1. Ge3 Ru1 Sr1 (#194): v2-sregTM (remark: doubtful: the average over energy may be far from the value at the Fermi level itself, and can even change the other way) electronic density of states near the Fermi level (within about 0.4 eV) 0.376 states/eV per atom